DFT results

HSE gives a zirconium-on-yttrium substitution (Zr$_{\mathrm{Y}}$) in y-yttrium disilicate a transition level above valence band (+1/0) of 5.22 eV, a transition level below conduction band (+1/0) of 1.85 eV, a transition level above valence band (-2/-3) of 6.60 eV and a transition level below conduction band (-2/-3) of 0.47 eV.